formula, symmetry, functional, remark, result
Na2ScO6I, R-3, DFT-r2SCAN, doubtful, hole eff. mass (directional harmonic avg.) 3.302 m₀
Pb3SrTe4, "Cmmm, No. 65", HLE17, doubtful, hole eff. mass (directional harmonic avg.) 0.215 m₀
Cd3HgS3Te, Cm, DFT-r2SCAN, doubtful, hole eff. mass (directional harmonic avg.) 0.231 m₀
Zn2SiO4, "I-42m, No. 121", DFT (LDA), -, hole eff. mass (directional harmonic avg.) 1.596 m₀; polycrystalline shear modulus in the Voigt-Reuss-Hill approximation 33.20 GPa; isotropic Young's modulus in the Voigt–Reuss–Hill (VRH) scheme 90.65 GPa; c11 152.9 GPa; c12 96.46 GPa
Rb2AgBi, Cmcm, TASK, doubtful, hole eff. mass (directional harmonic avg.) 3.159 m₀
Ca4PI5, "C2/m, No. 12", DFT (LDA), -, hole eff. mass (directional harmonic avg.) 0.687 m₀
ordered MgSn0.5Ge0.5O3, "C2/m, No. 12", DFT-PBEsol, doubtful, hole eff. mass (directional harmonic avg.) 1.957 m₀
Ga2SiSe, "I-42d, No. 122", PBEsol+D3, -, hole eff. mass (directional harmonic avg.) 0.173 m₀